Calculated properties

Task: estimate the DFT-LDA result for Co₂NiPd (space group #129) (constrained to the Co₂PtPd lattice).
Answer: DOS within ~0.2 eV of E_F 1.227 states/eV per atom, near-E_F spin polarization -69.29 %, largest atomic spin magnetic moment 1.874 Bohr magnetons and orbital part of the moment on the most strongly magnetic element 0.096 Bohr magnetons

Task: estimate the r2SCAN+SOC result for B2 TiIr.
Answer: DOS within ~0.2 eV of E_F 1.479 states/eV per atom